Simulation summary

Task: estimate the r2SCAN meta-GGA result for Ba3MgRhO6 [R-3c].
Answer: per-axis rms displacement of Ba atoms from equilibrium at 298 K 0.080 angstrom, per-axis rms displacement of Mg atoms from equilibrium at 298 K 0.084 angstrom, per-axis rms displacement of Rh atoms from equilibrium at 298 K 0.061 angstrom and per-axis rms displacement of O atoms from equilibrium at 298 K 0.088 angstrom

Q: What does r²SCAN+rVV10 give for In1 S3 Si1 [P3̄1m]?
A: The per-axis rms displacement of In atoms from equilibrium at 298 K is 0.117 angstrom, the per-axis rms displacement of Si atoms from equilibrium at 298 K is 0.101 angstrom and the per-axis rms displacement of S atoms from equilibrium at 298 K is 0.109 angstrom.

Task: estimate the r2SCAN meta-GGA result for LaBi2O4I [P4/mmm].
Answer: per-axis rms displacement of La atoms from equilibrium at 298 K 0.080 angstrom, per-axis rms displacement of Bi atoms from equilibrium at 298 K 0.082 angstrom, per-axis rms displacement of O atoms from equilibrium at 298 K 0.091 angstrom and per-axis rms displacement of I atoms from equilibrium at 298 K 0.123 angstrom

Q: What does r²SCAN+U give for Fe1 In2 O6 Sc1 [R3]?
A: The per-axis rms displacement of Fe atoms from equilibrium at 298 K is 0.065 angstrom, the per-axis rms displacement of Sc atoms from equilibrium at 298 K is 0.065 angstrom, the per-axis rms displacement of In atoms from equilibrium at 298 K is 0.064 angstrom and the per-axis rms displacement of O atoms from equilibrium at 298 K is 0.074 angstrom.